Within PBEsol, Co replacing Si at a (011) twin boundary in NiSi (MnP-type) (areal solute density 1.51 atoms/nm²) (remark: not checked against measurements; the solute's site lies off the boundary plane) is found to have a segregation energy from the same sort of site in bulk NiSi (negative if bound) (most stable site) of 0.14 eV.